crystal, symmetry, method, result
monoclinic Nb2PbO6, C2/c, HSE06, computed band gap 4.0 eV
hexagonal ScTiPd, P-62m, r²SCAN, volume 19 Å3/atom